Computed values

tetragonal NiMo₇ in P4/mmm, no. 123 by r2SCAN -> density of states within about 0.2 eV of the Fermi level 0.774 states/eV per atom
hexagonal V₂MoSe₆ in P6̄m2, no. 187, uniaxial [112̄0] strain of -1% by HSE06 -> largest spin moment on one atom 1.269 μB
W3Mo2 in Fmmm by PBEsol -> calculated band gap 0.00 eV
PdNiSn2 in P4mm by HSE06 -> calculated band gap 0.00 eV
Al2CrTeO8 in Cmmm by PET-OMat-S (machine-learned potential) (remark: without LO-TO splitting) -> highest zone-center phonon frequency 775 cm⁻¹
BaMnOsO6 in P312, spins parallel by r2SCAN -> largest spin moment on one atom 2.587 μB
triclinic Nb₂MoWS₆Se₂ in P1, no. 1, (001) plane strained biaxially by -1% by GFN1-xTB (tight binding) -> density of states within about 0.4 eV of the Fermi level 0.569 states/eV per atom, energy relative to the unstrained cell 0.463 meV/atom, mean in-plane stress, positive in tension -1.149 GPa
monoclinic C₆H₁₀S₂ in P2₁/c, no. 14, (001) plane strained biaxially by +1.5% by HSE06+D3 -> calculated smallest direct gap 4.805 eV, hole mass (harmonic mean over directions) 1.587 m_e